Calculated properties

## alpha-MnO2
PBEsol with ACBN0's U's results
computed ACBN0 band gap: 1.63 eV
measured: band gap 1.3 eV (α)